Calculations on a P$_{Si}$ center in amorphous Zr$_{16.67}$Si$_{16.67}$O$_{66.67}$ with DFT-HSE06 (remark: this method missed its lab check; a learned potential made the glass) yield a standard deviation over sites of the vertical charge transition level above the VBM, charge -1 to 0 of 0.35 eV.

With DFT-HSE06, we obtain for carbon on the gallium site (C_Ga) in InGaZnO₄ glass (remark: this method missed its lab check; a learned potential made the glass; only 2 of 6 sites gave a value) a standard deviation over sites of the vertical charge transition level above the VBM, charge -1 to 0 of 0.09 eV.

With DFT-HSE06, we obtain for Y on Si's site in amorphous Si3N4 (remark: this method missed its lab check in oxides; a learned potential made the glass; only 3 of 6 sites gave a value) a standard deviation over sites of the vertical charge transition level above the VBM, charge 0 to -1 of 0.08 eV.

With DFT-HSE06, we obtain for a Tl$_{Si}$ center in amorphous Si$_{40}$N$_{40}$O$_{20}$ (remark: this method missed its lab check in oxides; a learned potential made the glass; only 2 of 6 sites gave a value) a standard deviation over sites of the vertical charge transition level above the VBM, charge -1 to 0 of 0.10 eV.